Calculated properties

Within DFT (r2SCAN), Tm3Ir3Ga8 (Immm) is found to have a maximum ρλ over the transport axes of 35.1 ×10⁻¹⁶ Ω m².